rock salt PbSe
functional: rev-vdW-DF2
net spin moment: 0.00 μB/atom

In4SbTe3 in I4/mmm, #139
functional: r2SCAN+rVV10
net spin moment: 0.00 μB/atom

Sn8Te7Se in R3m
functional: r2SCAN+rVV10
net spin moment: 0.00 μB/atom

Sr4As2O in I4/mmm
functional: r2SCANh
net spin moment: 0.00 μB/atom

NiAlTeO6 in Pc, #7
functional: r2SCANh
remark: the magnetic order is undecided
net spin moment: 0.00 μB/atom

LiScGeO4 in Pnma, #62
functional: r2SCAN
net spin moment: 0.00 μB/atom

BaPbO3 in Imma, #74
functional: B3LYP
net spin moment: 0.00 μB/atom

Sr6CdHf(BO3)6 in R-3
functional: r2SCAN
net spin moment: 0.00 μB/atom

SrV3O8 in C2/c, #15
functional: r2SCAN+U
remark: the magnetic order is undecided
net spin moment: 0.08 μB/atom

Y5Ni2Al3 in Cmcm, #63
functional: r2SCAN
net spin moment: 0.00 μB/atom

CeMn3Cr4O12 in Im-3, #204
functional: r2SCAN+U
net spin moment: 1.15 μB/atom

CePtSi2 in Cmcm, #63
functional: r2SCAN
net spin moment: 0.00 μB/atom

C15 LaAl2
functional: r2SCAN+rVV10
net spin moment: 0.00 μB/atom

Y2Ni3Ir in R-3m, #166
functional: PBEsol
net spin moment: 0.00 μB/atom

Mg3Nb2O8 in C2/m, #12
functional: r2SCAN
net spin moment: 0.00 μB/atom

Bi2S6O21 in P-1, #2
functional: r2SCANh
net spin moment: 0.00 μB/atom